* ordered YGe0.5Si0.5 (space group Pmc2_1): r2SCAN meta-GGA ⟨q_Bader⟩(Y) 1.51 e, ⟨q_Bader⟩(Ge) -1.55 e, ⟨q_Bader⟩(Si) -1.47 e
* Tl2NbO3F (space group I4mm): r2SCAN+rVV10 Tl 6s orbital occupancy per atom 1.8, Tl 6s-band center vs. VBM (occupied states) -2.87 eV, Tl 6p orbital occupancy per atom 0.6, Tl 6p-band center vs. VBM (occupied states) -3.37 eV, Nb 4d orbital occupancy per atom 2.5, Nb 4d-band center vs. VBM (occupied states) -3.96 eV
* Cs2La2PaS6 (space group C2/m): r2SCAN+rVV10 shifted to the HSE06 gap calculated optical absorption onset relative to Eg 0.05 eV, energy at which direct absorption first reaches 10 per micrometre 2.17 eV, α at 589 nm (direct transitions only) 4.7 per μm, theoretical maximum power conversion efficiency of a 0.5 μm thick solar cell from direct absorption 17.6 %
* Rb2In2B2P4O16(OH)2 (space group P-1): r2SCAN meta-GGA compression modulus 63 GPa
* K2VBr4 (space group Cmmm): r2SCAN+U+rVV10 ⟨q_Bader⟩(K) 0.84 e, ⟨q_Bader⟩(V) 1.36 e, ⟨q_Bader⟩(Br) -0.76 e
* Gd3AcV4O16 (space group C222): r2SCAN meta-GGA Ac 5f orbital occupancy per atom 0.4, Ac 5f-band center vs. VBM (occupied states) -1.72 eV, V 3d orbital occupancy per atom 2.9, V 3d-band center vs. VBM (occupied states) -2.88 eV, O 2p orbital occupancy per atom 4.8, O 2p-band center vs. VBM (occupied states) -1.83 eV
* CaMg3Cu2 (space group P6/mmm): r2SCAN meta-GGA average Bader volume of Ca 16.5 Å³, average Bader volume of Mg 10.4 Å³, average Bader volume of Cu 38.5 Å³
* YbSnTeO6 (space group P312): r2SCAN meta-GGA formation energy per atom -1.9 eV atom⁻¹
* YRhZn3 (space group P2_1/m): r2SCAN meta-GGA volume per atom 17 Å³ per atom
* SrPtAsO6 (space group P312): r2SCAN meta-GGA reflectivity at 450 nm 13 %, reflectivity at 550 nm 10 %, reflectivity at 633 nm 10 %, reflectivity at 650 nm 11 %
* La4In (space group P2_1/c): r2SCAN meta-GGA volume per atom 34 Å³ per atom
* Tl3Mn2CrF9 (space group C2/m): r2SCAN+U magnitude of the Mn spin magnetic moment with spin-orbit coupling 4.22 μB, magnitude of the Cr spin magnetic moment with spin-orbit coupling 3.14 μB
* Ca2Cu2Ga (space group Immm): r2SCAN meta-GGA Cu 3d orbital occupancy per atom 9.8, Cu 3d-band center vs. EF (occupied states) -3.08 eV, Ga 4s orbital occupancy per atom 1.5, Ga 4s-band center vs. EF (occupied states) -6.21 eV, Ga 4p orbital occupancy per atom 3.4, Ga 4p-band center vs. EF (occupied states) -1.96 eV
* RbRhSeS (space group R3m): r2SCAN meta-GGA non-SOC r2SCAN band gap 1.16 eV
* CoPt12Sn3 (space group P4/mmm): r2SCAN meta-GGA ⟨q_Bader⟩(Co) 0.82 e, ⟨q_Bader⟩(Pt) -0.38 e, ⟨q_Bader⟩(Sn) 1.24 e
* La5Pt2In (space group I4/mcm): r2SCAN meta-GGA compression modulus 49 GPa